Calculated properties

| crystal | symmetry | system | theory | computed E_g^dir [eV] |
|---|---|---|---|---|
| Cd3SSeTe | Cc | (010) surface, 3.8 Å film | EV93 | 2.044 |